Simulation summary

| Crystal | Method | Remark | Result |
|---|---|---|---|
| single Bi atom adsorbed at the B step edge (triangular microfacet) of Ag(111) | transition-state theory on PBEsol with r2SCAN+rVV10's prefactor | the same calculation in r2SCAN+rVV10 missed its lab check on barriers; only a scale, as the barrier is under 3 kT | rate constant k(25 °C) per path for terrace hops 2.4e+11 s⁻¹; rate constant k(100 °C) per path for terrace hops 3.4e+11 s⁻¹; rate constant k(250 °C) per path for terrace hops 4.9e+11 s⁻¹; rate constant k(400 °C) per path for terrace hops 5.9e+11 s⁻¹ |
| single gold adatom at an A-type step, with its square microfacet, on Zn(0001) | transition-state theory on r2SCAN+rVV10 | this method missed its lab check on barriers; only a scale, as the barrier is under 3 kT | rate constant k(250 °C) per path for terrace hops 1.4e+11 s⁻¹; rate constant k(400 °C) per path for terrace hops 2.2e+11 s⁻¹ |
| single W atom adsorbed at the B step edge (triangular microfacet) of Cu(111) | transition-state theory on r2SCAN+rVV10 | this method missed its lab check on barriers; the adatom is metastable, as it's lower once it enters or rearranges the surface; functionals disagree on its spin; only a scale, as the barrier is under 3 kT | rate constant k(25 °C) per path for terrace hops 6.8e+11 s⁻¹; rate constant k(100 °C) per path for terrace hops 7.4e+11 s⁻¹; rate constant k(250 °C) per path for terrace hops 8e+11 s⁻¹; rate constant k(400 °C) per path for terrace hops 8.5e+11 s⁻¹ |
| a single Ti adatom at an A step (with a square microfacet) of Ir(111) | transition-state theory on RPBE with r2SCAN+rVV10's prefactor | the same calculation in r2SCAN+rVV10 missed its lab check on barriers | rate constant k(25 °C) per path for terrace hops 870000 s⁻¹; rate constant k(100 °C) per path for terrace hops 1.9e+07 s⁻¹; rate constant k(250 °C) per path for terrace hops 6.2e+08 s⁻¹; rate constant k(400 °C) per path for terrace hops 4.3e+09 s⁻¹ |
| single Mn atom adsorbed at the B step edge (triangular microfacet) of Pt(111) | transition-state theory on RPBE with PBEsol's prefactor | the same calculation in r2SCAN+rVV10 missed its lab check on barriers; only a scale, as the barrier is under 3 kT | rate constant k(400 °C) per path for terrace hops 1.6e+11 s⁻¹ |
| single bismuth adatom at an A-type step, with its square microfacet, on Hf(0001) | transition-state theory on RPBE with PBEsol's prefactor | the same calculation in r2SCAN+rVV10 missed its lab check on barriers; the slab's magnetism may be an artefact | rate constant k(25 °C) per path for terrace hops 1.5e+10 s⁻¹; rate constant k(100 °C) per path for terrace hops 3.5e+10 s⁻¹ |
| a single Sb adatom at an A step (with a square microfacet) of Os(0001) | transition-state theory on r2SCAN+rVV10 | this method missed its lab check on barriers | rate constant k(25 °C) per path for terrace hops 1.1e+08 s⁻¹; rate constant k(100 °C) per path for terrace hops 7.7e+08 s⁻¹; rate constant k(250 °C) per path for terrace hops 7.3e+09 s⁻¹; rate constant k(400 °C) per path for terrace hops 2.5e+10 s⁻¹ |
| a single Al adatom at an A step (with a square microfacet), with Sb in every second site of its edge, of Al(111) | transition-state theory on RPBE with r2SCAN+rVV10's prefactor | the same calculation in r2SCAN+rVV10 missed its lab check on barriers; the adatom is metastable, as it's lower once it enters or rearranges the surface; the added element's arrangement is assumed; only a scale, as the barrier is under 3 kT | rate constant k(25 °C) per path for terrace hops 4.1e+11 s⁻¹; rate constant k(100 °C) per path for terrace hops 6.4e+11 s⁻¹; rate constant k(250 °C) per path for terrace hops 1e+12 s⁻¹; rate constant k(400 °C) per path for terrace hops 1.4e+12 s⁻¹ |